formula	space group	case	theory	δIS(¹¹⁹Sn) [mm/s]
Ir3Sn7	Im-3m	element: Sn	r2SCAN, calibrated	1.92
La3SnI3	I4132	element: Sn	r2SCAN+rVV10, calibrated	1.96